Within r2SCAN+rVV10, ZrNbN2 (P4/mmm) is found to have a shear modulus G of 155 GPa and an elastic modulus of 396 GPa.

Within r2SCAN+rVV10, Ho5SbTe5 (C2/m) is found to have a shear modulus G of 35 GPa and an elastic modulus of 88 GPa.

D024 TiPd3 (P63/mmc, no. 194) was studied in r2SCAN, where its shear modulus G equals 89 GPa and its elastic modulus equals 232 GPa.

Zr3AlC2 MAX phase (P63/mmc, no. 194) was studied in r2SCAN+rVV10, where its shear modulus G equals 115 GPa and its elastic modulus equals 275 GPa.